Calculated properties

When an isolated pair of neutral H and Br atoms (lowest electronic state found, classical scattering by the repulsive part of the potential, by centre-of-mass energy) is calculated with scalar-relativistic MP2 (remark: not checked against measurements), the MTCS at 100 eV is 0.919 Å², the MTCS at 300 eV is 0.404 Å², the MTCS at 1000 eV is 0.141 Å² and the MTCS at 3000 eV is 0.0450 Å².
We ran scalar-relativistic Hartree-Fock on a single gas-phase pair of neutral Ge and La atoms (lowest electronic state found, classical scattering by the repulsive part of the potential, by centre-of-mass energy) (remark: not checked against measurements) and found that its MTCS at 100 eV is 5.19 Å², its MTCS at 300 eV is 3.16 Å², its MTCS at 1000 eV is 1.73 Å² and its MTCS at 3000 eV is 0.905 Å².
We ran scalar-relativistic CCSD(T) on a single gas-phase pair of neutral C and Cl atoms (lowest electronic state found, classical scattering by the repulsive part of the potential, by centre-of-mass energy) (remark: not checked against measurements) and found that its MTCS at 100 eV is 2.01 Å², its MTCS at 300 eV is 1.06 Å², its MTCS at 1000 eV is 0.423 Å² and its MTCS at 3000 eV is 0.161 Å².
When a single gas-phase pair of neutral Sc and Pt atoms (lowest electronic state found, classical scattering by the repulsive part of the potential, by centre-of-mass energy) is calculated with scalar-relativistic CCSD(T) (remark: not checked against measurements), the MTCS at 100 eV is 4.15 Å².
When a single gas-phase pair of neutral Al and K atoms (lowest electronic state found, classical scattering by the repulsive part of the potential, by centre-of-mass energy) is calculated with scalar-relativistic Hartree-Fock (remark: not checked against measurements), the MTCS at 100 eV is 3.43 Å², the MTCS at 300 eV is 1.74 Å², the MTCS at 1000 eV is 0.753 Å² and the MTCS at 3000 eV is 0.317 Å².
We ran scalar-relativistic Hartree-Fock on a single gas-phase pair of neutral K and As atoms (lowest electronic state found, classical scattering by the repulsive part of the potential, by centre-of-mass energy) (remark: not checked against measurements) and found that its MTCS at 100 eV is 4.01 Å², its MTCS at 300 eV is 2.31 Å², its MTCS at 1000 eV is 1.11 Å² and its MTCS at 3000 eV is 0.544 Å².
When a single gas-phase pair of neutral S and Sc atoms (lowest electronic state found, classical scattering by the repulsive part of the potential, by centre-of-mass energy) is calculated with scalar-relativistic CCSD(T) (remark: not checked against measurements; less sure, as one determinant describes the pair poorly), the MTCS at 100 eV is 3.30 Å², the MTCS at 300 eV is 1.95 Å², the MTCS at 1000 eV is 0.878 Å² and the MTCS at 3000 eV is 0.384 Å².
When a single gas-phase pair of neutral Ge and Re atoms (lowest electronic state found, classical scattering by the repulsive part of the potential, by centre-of-mass energy) is calculated with scalar-relativistic LDA (remark: not checked against measurements), the MTCS at 100 eV is 4.54 Å², the MTCS at 300 eV is 2.93 Å², the MTCS at 1000 eV is 1.67 Å² and the MTCS at 3000 eV is 0.943 Å².
We ran scalar-relativistic ωB97M-V on a single gas-phase pair of neutral In and Lu atoms (lowest electronic state found, classical scattering by the repulsive part of the potential, by centre-of-mass energy) (remark: not checked against measurements) and found that its MTCS at 100 eV is 5.44 Å², its MTCS at 300 eV is 3.45 Å², its MTCS at 1000 eV is 1.99 Å² and its MTCS at 3000 eV is 1.12 Å².
We ran scalar-relativistic PBE0 on a single gas-phase pair of neutral B and Fe atoms (lowest electronic state found, classical scattering by the repulsive part of the potential, by centre-of-mass energy) (remark: not checked against measurements) and found that its MTCS at 100 eV is 1.72 Å², its MTCS at 300 eV is 0.980 Å², its MTCS at 1000 eV is 0.430 Å² and its MTCS at 3000 eV is 0.174 Å².
When a single gas-phase pair of neutral H and In atoms (lowest electronic state found, classical scattering by the repulsive part of the potential, by centre-of-mass energy) is calculated with scalar-relativistic CCSD(T) (remark: not checked against measurements), the MTCS at 100 eV is 1.11 Å², the MTCS at 300 eV is 0.531 Å², the MTCS at 1000 eV is 0.196 Å² and the MTCS at 3000 eV is 0.0627 Å².
When a single gas-phase pair of neutral Nb and Au atoms (lowest electronic state found, classical scattering by the repulsive part of the potential, by centre-of-mass energy) is calculated with scalar-relativistic ωB97M-V (remark: not checked against measurements), the MTCS at 100 eV is 5.15 Å², the MTCS at 300 eV is 3.40 Å², the MTCS at 1000 eV is 2.01 Å² and the MTCS at 3000 eV is 1.12 Å².